First-principles data

WS2, tungsten-site indium in a sheet, 1/12 substitution
functional: PET-OMat-S (machine-learned potential)
substitution energy: 4.2 eV

SrGa2H2 [P-3m1], strontium-site barium, 1/8 substitution
functional: MACE-MPA-0 (machine-learned potential)
substitution energy: 0.0 eV

MoWSSe3 [P3m1], selenium-site bromine (site 3 of 3), 1/12 substitution
functional: PBE+D3(BJ)
substitution energy: 1.0 eV

MgB2TiO6 [R-3], titanium-site antimony, 1/4 substitution
functional: MACE-MPA-0 (machine-learned potential)
substitution energy: 5.2 eV

Zr2CS MAX phase, sulfur-site selenium, 1/8 substitution
functional: PET-OMat-S (machine-learned potential)
substitution energy: 0.8 eV

permingeatite (Cu3SbSe4), selenium-site iodine, 1/16 substitution
functional: PET-MAD-S 1.6 (machine-learned potential)
substitution energy: 0.3 eV

AlGa3N4 [P-43m], aluminum-site boron, 1/4 substitution
functional: r2SCAN meta-GGA
substitution energy: 2.3 eV

BeCd3Zn2S6 [P3m1], cadmium-site aluminum (site 1 of 3), 1/9 substitution
functional: PET-OMat-S (machine-learned potential)
substitution energy: -0.5 eV

Ta3Nb3C2B4 [P-3m1], carbon-site oxygen, 1/6 substitution
functional: SevenNet-l3i5 (machine-learned potential)
substitution energy: -1.5 eV

Ru2Al3 [I4/mmm], aluminum-site gallium (next to 9 Al and 5 Ru), 1/27 substitution
functional: DFT (PBE)
remark: doubtful: it includes the strain energy of another functional's geometry
substitution energy: 0.6 eV

AuAg9In2 [P4/mmm], indium-site lead, 1/4 substitution
functional: AM05
remark: doubtful: it includes the strain energy of another functional's geometry
substitution energy: 0.8 eV

TiZrCN [R3m], Hf substituting for Zr, 1 in 7
functional: DFT (PBEsol)
substitution energy: -0.2 eV

Pb3Sn2S2Se3 [Cm], Sb substituting for Pb (site 1 of 3), 1 in 9
functional: DFT (PBE)
remark: doubtful: it includes the strain energy of another functional's geometry
substitution energy: 1.3 eV

SrTiO3 [R3m], titanium-site iron, 1/7 substitution
functional: DFT (PBE)
substitution energy: 6.4 eV

W5Ge4Si6 [P1], germanium-site antimony (site 4 of 4), 1/8 substitution
functional: DFT (PBE)
remark: doubtful: it includes the strain energy of another functional's geometry
substitution energy: 1.7 eV

MgYAg [P31m], Sr substituting for Y, 1 in 9
functional: r²SCAN+D3(BJ)-ATM
remark: doubtful: it includes the strain energy of another functional's geometry
substitution energy: 0.5 eV

LaRu2Al2B [P4/mmm], Co substituting for Ru, 1 in 8
functional: MACE-MPA-0 (machine-learned potential)
substitution energy: 0.5 eV

α-GeS, sulfur-site iodine, 1/16 substitution
functional: rVV10
substitution energy: 1.1 eV

TaNbRu2 [P4/mmm], tantalum-site hafnium, 1/8 substitution
functional: r2SCAN meta-GGA
remark: doubtful: it includes the strain energy of another functional's geometry
substitution energy: -0.7 eV

SiSn [Imm2], Mg substituting for Si (site 2 of 3), 1 in 15
functional: r2SCAN meta-GGA
remark: doubtful
substitution energy: 0.6 eV

ε-ZrH2 [I4/mmm], hydrogen-site oxygen, 1/32 substitution
functional: DFT (PBEsol)
substitution energy: -3.6 eV

K3BiO3 [P213], As substituting for Bi, 1 in 4
functional: PBE+D3(BJ)
substitution energy: -1.2 eV

3C-SiC [F-43m], P substituting for Si, 1 in 16
functional: MACE-MPA-0 (machine-learned potential)
substitution energy: 1.3 eV

layered Li2MnO3, oxygen-site nitrogen (site 2 of 2), 1/18 substitution
functional: r2SCAN meta-GGA
substitution energy: 4.7 eV

Co3NiFe8 [Pm-3m], iron-site arsenic, 1/16 substitution
functional: DFT (PBEsol)
substitution energy: -1.7 eV

corundum-type In2O3, indium-site zinc, 1/12 substitution
functional: DFT (PBEsol)
substitution energy: 2.5 eV

Mo3InSe3 [P63/m], indium-site bismuth, 1/4 substitution
functional: r2SCAN meta-GGA
remark: doubtful: it includes the strain energy of another functional's geometry
substitution energy: 2.3 eV

WMo3S4Te4 [P3m1], sulfur-site selenium (site 3 of 4), 1/16 substitution
functional: DFT-LDA
remark: doubtful: it includes the strain energy of another functional's geometry
substitution energy: 0.6 eV

SnSi3Ge4 [P3m1], germanium-site arsenic (site 3 of 4), 1/16 substitution
functional: DFT (PBEsol)
substitution energy: 0.5 eV

BP [I-4m2], boron-site germanium, biaxial ε_∥ = +1.5% on (001), doping level 1/16
functional: MACE-MPA-0 (machine-learned potential)
substitution energy: 2.0 eV

beta-AuSe [C2/m], selenium-site phosphorus, 1/18 substitution
functional: MACE-MPA-0 (machine-learned potential)
remark: doubtful: it includes the strain energy of another functional's geometry
substitution energy: 1.0 eV

SnGe5Si2 [P3m1], silicon-site boron (site 2 of 2), 1/8 substitution
functional: DFT (PBEsol)
substitution energy: 1.0 eV